DFT results

Task: estimate the PBEsol result for Ag3 Au3 Fr2 S4 in P-1.
Answer: calculated band gap 1.56 eV

Task: estimate the r2SCAN result for Ca3PBr3 in Pm-3m (-0.5% uniaxial strain along [001]).
Answer: volume 28.7 Å³ per atom

Q: What does MS-B86bl give for Al1 As1 P1 Sc1 in R3m (-1% biaxial strain in the (11-20) plane)?
A: The volume is 24.8 Å³ per atom.

Q: What does r²SCAN+rVV10 give for B2 O6 Pb1 Si1 in R-3?
A: The formation energy is -2.47 eV per atom.